Within r²SCAN, an O atom (neighbours Ga at 1.84 Å (which has 4 O), Ga at 1.86 Å (5 O), In at 2.05 Å (6 O); 3.53 Å from the defect) at an O vacancy with one H 4.3 Å away (charge -1; as H on metal; the missing O was bonded to 2 In and 1 Ga; the metals nearest to the vacant site are In at 1.8 Å, In at 2.0 Å, In at 2.2 Å, In at 2.3 Å and In at 3.8 Å) in amorphous In-Ga-O with In:Ga = 2:1 (remark: such values missed their lab check; a learned potential made the glass; it may ionize in a larger cell; metals trap two of the electrons, and in HSE06 such forms are almost never as stable as charge +1) is found to have a ¹⁷O C_Q of 4.72 MHz and an electric field gradient asymmetry parameter of 0.43. Within LAK on r2SCAN geometries, an O atom (bonded to 1 In and 2 Ga; 2.58 Å from the defect) at an O vacancy (charge +2; the missing O was bonded to 2 Ga; nearest metals Ga at 2.2 Å, Ga at 2.7 Å, Ga at 2.9 Å, In at 3.4 Å and In at 3.5 Å) in amorphous In-Ga-O with In:Ga = 1:2 (remark: such values missed their lab check; a learned potential made the glass) is found to have a ¹⁷O C_Q of 4.95 MHz. An O atom (bonded to 2 In, 1 Ga and 1 Zn; 3.41 Å from the defect) at interstitial H (charge +1; as a hydroxyl; nearest metals Ga at 2.4 Å, Zn at 2.5 Å, In at 2.6 Å, In at 3.1 Å and Zn at 3.1 Å) in amorphous InGaZnO4 (cooled at 3 K/ps) was studied in LAK on r2SCAN geometries (remark: such values missed their lab check; a learned potential made the glass), where its ¹⁷O C_Q equals 1.43 MHz. An O atom (bonded to 4 Zn; 3.93 Å from the defect) at an O vacancy (charge 0; the missing O was bonded to 4 Zn; nearest metals Zn at 1.7 Å, Zn at 1.8 Å, Zn at 2.0 Å, Zn at 3.1 Å and Zn at 3.3 Å) in amorphous Ga-Zn-O with Ga:Zn = 1:2 was studied in r²SCAN (remark: such values missed their lab check; a learned potential made the glass), where its ¹⁷O C_Q equals 5.67 MHz and its electric field gradient asymmetry parameter equals 0.32. An O atom (bonded to 3 In and 1 Zn; to 3 In without the defect; 2.79 Å from the defect) at interstitial H (charge -1; as H on metal; nearest metals In at 1.8 Å, In at 2.8 Å, Zn at 2.9 Å, Ga at 3.2 Å and In at 3.2 Å) in amorphous In-Ga-Zn oxide (In:Ga:Zn = 10:1:1) was studied in r²SCAN (remark: such values missed their lab check; a learned potential made the glass; usually not the lowest form at this charge; includes a lasting rearrangement of the glass), where its ¹⁷O C_Q equals 2.63 MHz and its electric field gradient asymmetry parameter equals 0.68. An O atom (bonded to 2 In and 1 Ga; 2.81 Å from the defect) at an O vacancy holding one H (charge +1; as H on metal; the missing O was bonded to 3 Ga; nearest metals Ga at 1.7 Å, Ga at 1.9 Å, Ga at 2.4 Å, Ga at 3.6 Å and Ga at 3.8 Å) in a-InGaZnO (In:Ga:Zn = 1:4:1) was studied in LAK on r2SCAN geometries (remark: such values missed their lab check; a learned potential made the glass), where its ¹⁷O C_Q equals 4.93 MHz. An O atom (bonded to 3 Ga; 3.07 Å from the defect) at an O vacancy (charge 0; the missing O was bonded to 3 Ga; nearest metals Ga at 1.5 Å, Ga at 1.6 Å, Ga at 2.2 Å, Ga at 3.1 Å and Zn at 3.5 Å) in amorphous Ga-Zn-O with Ga:Zn = 5:1 was studied in r²SCAN (remark: such values missed their lab check; a learned potential made the glass), where its ¹⁷O C_Q equals 4.91 MHz and its electric field gradient asymmetry parameter equals 0.05. An O atom (bonded to 3 In and 1 Zn; 3.58 Å from the defect) at interstitial H (charge +1; as a hydroxyl; nearest metals In at 2.4 Å, Zn at 2.5 Å, In at 2.6 Å, In at 2.7 Å and In at 3.0 Å) in a-InGaZnO (In:Ga:Zn = 5:1:6) was studied in LAK on r2SCAN geometries (remark: such values missed their lab check; a learned potential made the glass), where its ¹⁷O C_Q equals 2.38 MHz. An O atom (bonded to 2 In and 1 Ga at 1.85 to 2.33 Å) in amorphous In-Ga-O with In:Ga = 3:1 (no defects, quench #7) was studied in r²SCAN (remark: such values missed their lab check; a learned potential made the glass), where its ¹⁷O C_Q equals 5.36 MHz and its electric field gradient asymmetry parameter equals 0.34. Within HSE06 on r2SCAN geometries, an O atom (bonded to 2 In and 1 Ga; 3.50 Å from the defect) at interstitial H (charge +1; as a hydroxyl; nearest metals Ga at 2.6 Å, Ga at 2.6 Å, In at 2.7 Å, Zn at 2.8 Å and Ga at 2.8 Å) in amorphous In-Ga-Zn oxide (In:Ga:Zn = 2:3:1) (remark: such values missed their lab check; a learned potential made the glass; includes a lasting rearrangement of the glass) is found to have a ¹⁷O C_Q of 5.99 MHz. An O atom (bonded to 4 In; 2.75 Å from the defect) at interstitial H (charge -1; as a hydroxyl; nearest metals In at 2.4 Å, Zn at 2.5 Å, In at 2.7 Å, In at 2.9 Å and In at 2.9 Å) in amorphous In-Zn oxide (In:Zn = 5:1) was studied in LAK on r2SCAN geometries (remark: such values missed their lab check; a learned potential made the glass; it may ionize in a larger cell; metals trap two of the electrons, and in HSE06 such forms are almost never as stable as charge +1), where its ¹⁷O C_Q equals -1.37 MHz. Within HSE06 on r2SCAN geometries, an O atom (bonded to 1 In and 3 Zn; 3.88 Å from the defect) at interstitial H (charge -1; as a hydroxyl; nearest metals In at 2.5 Å, In at 2.5 Å, Zn at 2.5 Å, In at 2.6 Å and In at 2.7 Å) in a-InGaZnO (In:Ga:Zn = 5:1:3) (remark: such values missed their lab check; a learned potential made the glass; it may ionize in a larger cell; metals trap two of the electrons, and in HSE06 such forms are almost never as stable as charge +1; includes a lasting rearrangement of the glass) is found to have a ¹⁷O C_Q of 4.31 MHz. An O atom (bonded to 2 Ga and 1 Zn; 3.91 Å from the defect) at interstitial H (charge -1; as a hydroxyl; nearest metals Zn at 2.4 Å, Ga at 2.5 Å, Ga at 2.6 Å, Zn at 2.6 Å and Ga at 2.9 Å) in amorphous Ga-Zn-O with Ga:Zn = 1:1 was studied in r²SCAN (remark: such values missed their lab check; a learned potential made the glass; metals trap two of the electrons), where its ¹⁷O C_Q equals 5.24 MHz and its electric field gradient asymmetry parameter equals 0.58. An O atom (bonded to 3 Ga; 3.77 Å from the defect) at interstitial H (charge -1; as a hydroxyl; nearest metals In at 2.5 Å, Ga at 2.6 Å, Ga at 2.6 Å, In at 3.0 Å and Ga at 3.2 Å) in amorphous In-Ga-O with In:Ga = 1:5 was studied in HSE06 on r2SCAN geometries (remark: such values missed their lab check; a learned potential made the glass; metals trap two of the electrons, and in HSE06 such forms are almost never as stable as charge +1), where its ¹⁷O C_Q equals 7.04 MHz. Within r²SCAN, an O atom (bonded to 3 In and 1 Zn; 3.98 Å from the defect) at interstitial H (charge +1; as a hydroxyl; nearest metals Zn at 2.4 Å, In at 2.6 Å, In at 2.7 Å, In at 2.8 Å and In at 3.4 Å) in amorphous In-Ga-Zn oxide (In:Ga:Zn = 3:1:1) (remark: such values missed their lab check; a learned potential made the glass) is found to have a ¹⁷O C_Q of -2.04 MHz and an electric field gradient asymmetry parameter of 0.66. Within HSE06 on r2SCAN geometries, an O atom (bonded to 1 In and 3 Zn; 2.46 Å from the defect) at an O vacancy (charge +2; the missing O was bonded to 4 Zn; nearest metals Zn at 2.0 Å, Zn at 2.4 Å, Zn at 2.8 Å, Zn at 2.8 Å and Zn at 3.1 Å) in amorphous In-Zn-O with In:Zn = 1:2 (remark: such values missed their lab check; a learned potential made the glass; includes a lasting rearrangement of the glass; the sign means little, as η is near 1) is found to have a ¹⁷O C_Q of 4.57 MHz. Within HSE06 on r2SCAN geometries, an O atom (bonded to 1 Ga and 3 Zn; 2.44 Å from the defect) at an O vacancy holding one H (charge -1; as H on metal; the missing O was bonded to 5 Zn; nearest metals Zn at 2.0 Å, Zn at 2.0 Å, Zn at 2.2 Å, Zn at 2.4 Å and Zn at 2.5 Å) in amorphous Ga-Zn-O with Ga:Zn = 1:5 (remark: such values missed their lab check; a learned potential made the glass; it may ionize in a larger cell; metals trap two of the electrons, and in HSE06 such forms are almost never as stable as charge +1) is found to have a ¹⁷O C_Q of -3.50 MHz. An O atom (bonded to 1 In and 3 Zn; 3.34 Å from the defect) at an O vacancy holding one H (charge +1; as H on metal; the missing O was bonded to 4 Zn; nearest metals Zn at 1.9 Å, Zn at 2.0 Å, Zn at 2.0 Å, Zn at 3.0 Å and Zn at 3.5 Å) in amorphous In-Zn-O with In:Zn = 1:3 was studied in HSE06 on r2SCAN geometries (remark: such values missed their lab check; a learned potential made the glass), where its ¹⁷O C_Q equals -1.93 MHz. An O atom (bonded to 2 Ga and 1 Zn; 3.81 Å from the defect) at interstitial H (charge -1; as a hydroxyl; nearest metals Zn at 2.6 Å, Zn at 2.7 Å, Ga at 2.7 Å, In at 2.8 Å and Ga at 2.9 Å) in a-InGaZnO (In:Ga:Zn = 1:3:2) was studied in HSE06 on r2SCAN geometries (remark: such values missed their lab check; a learned potential made the glass; metals trap two of the electrons, and in HSE06 such forms are almost never as stable as charge +1; the sign means little, as η is near 1), where its ¹⁷O C_Q equals 5.41 MHz. Within r²SCAN, an O atom (bonded to 2 In and 2 Zn; 2.88 Å from the defect) at an O vacancy (charge +2; the missing O was bonded to 2 In and 2 Zn; nearest metals In at 2.2 Å, Zn at 2.3 Å, Zn at 2.5 Å, In at 2.7 Å and Zn at 2.9 Å) in amorphous In-Zn oxide (In:Zn = 1:1) (remark: such values missed their lab check; a learned potential made the glass; includes a lasting rearrangement of the glass) is found to have a ¹⁷O C_Q of -1.82 MHz and an electric field gradient asymmetry parameter of 0.18. An O atom (bonded to 2 Ga and 1 Zn at 1.83 to 1.96 Å) in amorphous Ga-Zn-O with Ga:Zn = 2:1 (no defects, quench #5) was studied in r²SCAN (remark: such values missed their lab check; a learned potential made the glass), where its ¹⁷O C_Q equals 5.20 MHz and its electric field gradient asymmetry parameter equals 0.19. An O atom (bonded to 1 In, 1 Ga and 1 Zn; 2.92 Å from the defect) at an O vacancy holding one H (charge +1; as H on metal; the missing O was bonded to 2 Ga and 1 Zn; nearest metals Ga at 1.7 Å, Zn at 2.2 Å, Ga at 2.9 Å, Ga at 3.0 Å and Zn at 3.3 Å) in a-InGaZnO (In:Ga:Zn = 1:2:1) was studied in LAK on r2SCAN geometries (remark: such values missed their lab check; a learned potential made the glass; includes a lasting rearrangement of the glass), where its ¹⁷O C_Q equals 4.72 MHz. An O atom (bonded to 3 In and 1 Zn; 2.95 Å from the defect) at an O vacancy with one H 2.7 Å away (charge -1; as H on metal; the missing O was bonded to 3 In and 1 Zn; the metals nearest to the vacant site are In at 1.5 Å, In at 2.1 Å, Zn at 2.2 Å, In at 2.4 Å and In at 3.7 Å) in amorphous In-Zn-O with In:Zn = 2:1 was studied in LAK on r2SCAN geometries (remark: such values missed their lab check; a learned potential made the glass; it may ionize in a larger cell; metals trap two of the electrons, and in HSE06 such forms are almost never as stable as charge +1), where its ¹⁷O C_Q equals 2.37 MHz. An O atom (bonded to 1 In, 1 Ga and 1 Zn; 2.86 Å from the defect) at an O vacancy (charge 0; the missing O was bonded to 1 Ga and 2 Zn; nearest metals Ga at 1.4 Å, Zn at 1.5 Å, Zn at 2.1 Å, Zn at 3.1 Å and In at 3.5 Å) in amorphous In-Ga-Zn oxide (In:Ga:Zn = 2:1:3) was studied in LAK on r2SCAN geometries (remark: such values missed their lab check; a learned potential made the glass), where its ¹⁷O C_Q equals 3.01 MHz. Within r²SCAN, an O atom (bonded to 4 Zn; 3.14 Å from the defect) at an O vacancy holding two H (charge 0; as two H on metals; the missing O was bonded to 4 Zn; nearest metals Zn at 1.9 Å, Zn at 1.9 Å, Zn at 2.3 Å, Zn at 2.4 Å and Zn at 3.1 Å) in amorphous In-Zn-O with In:Zn = 1:5 (remark: such values missed their lab check; a learned potential made the glass; the sign means little, as η is near 1) is found to have a ¹⁷O C_Q of 2.69 MHz and an electric field gradient asymmetry parameter of 0.92. Within r²SCAN, an O atom (bonded to 2 In and 1 Ga; 3.27 Å from the defect) at an O vacancy (charge +2; the missing O was bonded to 3 In; nearest metals In at 2.7 Å, In at 2.7 Å, Ga at 2.8 Å, In at 2.9 Å and In at 3.2 Å) in amorphous In-Ga oxide (In:Ga = 1:1) (remark: such values missed their lab check; a learned potential made the glass) is found to have a ¹⁷O C_Q of 5.37 MHz and an electric field gradient asymmetry parameter of 0.13. An O atom (bonded to 4 In; 3.16 Å from the defect) at an O vacancy holding one H (charge +1; as H on metal; the missing O was bonded to 2 In and 1 Ga; nearest metals In at 1.9 Å, In at 2.1 Å, Ga at 2.7 Å, Ga at 3.1 Å and Ga at 3.4 Å) in amorphous In-Ga-Zn oxide (In:Ga:Zn = 3:2:1) was studied in r²SCAN (remark: such values missed their lab check; a learned potential made the glass), where its ¹⁷O C_Q equals 1.34 MHz and its electric field gradient asymmetry parameter equals 0.86. An O atom (bonded to 2 In and 1 Ga; 2.68 Å from the defect) at interstitial H (charge -1; as a hydroxyl; nearest metals In at 2.4 Å, Ga at 2.5 Å, In at 2.5 Å, In at 2.6 Å and Zn at 2.7 Å) in a-InGaZnO (In:Ga:Zn = 4:1:1) was studied in r²SCAN (remark: such values missed their lab check; a learned potential made the glass; it may ionize in a larger cell; metals trap two of the electrons, and in HSE06 such forms are almost never as stable as charge +1; includes a lasting rearrangement of the glass), where its ¹⁷O C_Q equals 4.18 MHz and its electric field gradient asymmetry parameter equals 0.26.